Computed values

AM05 gives ScInGaAl2N5 (Cm, No. 8) (remark: doubtful) a reciprocal of the direction-averaged inverse hole effective mass of 1.742 mₑ.
MS2 predicts that a sheet of WS2 (P63/mmc) (3 layers) has a reciprocal of the direction-averaged inverse hole effective mass of 0.687 mₑ.
DFT (PBEsol) gives Ba2Sr2HfZr3O12 (P4mm, No. 99) (remark: doubtful) a reciprocal of the direction-averaged inverse hole effective mass of 1.201 mₑ.
DFT (PBE) predicts that LaScAs2O8 (I-4m2, No. 119) (remark: doubtful) has a reciprocal of the direction-averaged inverse hole effective mass of 1.742 mₑ.
DFT-LDA gives a 2D sheet of rhombohedral molybdenum disulfide (2-layer) a reciprocal of the direction-averaged inverse hole effective mass of 0.882 mₑ.
PBE+D3(BJ) predicts that AgInCl4 (P-1, No. 2) (remark: doubtful) has a reciprocal of the direction-averaged inverse hole effective mass of 3.045 mₑ.
DFT (PBE) gives α-cristobalite GeO2 (P41212) a reciprocal of the direction-averaged inverse hole effective mass of 2.955 mₑ.
DFT (PBE) predicts that In6Al5GaP10As2 (P1) has a reciprocal of the direction-averaged inverse hole effective mass of 0.219 mₑ and a formation energy referenced to the Cm phases of In3Ga3P5As and In3Al3P5As of 0.594 meV atom⁻¹.
DFT (PBE) gives Na2LiN3O6 (Imm2) (remark: doubtful) a reciprocal of the direction-averaged inverse hole effective mass of 4.539 mₑ.
revTPSS predicts that HfZrTi6O16 (P1) (remark: doubtful) has a reciprocal of the direction-averaged inverse hole effective mass of 2.989 mₑ.
PBE+rVV10L predicts that Cd4MgZn3Te8 (I-4m2, No. 119) has a reciprocal of the direction-averaged inverse hole effective mass of 0.187 mₑ.
DFT-LDA gives a sheet of W2S3Se (P2/m) (2 layers) a reciprocal of the direction-averaged inverse hole effective mass of 1.136 mₑ.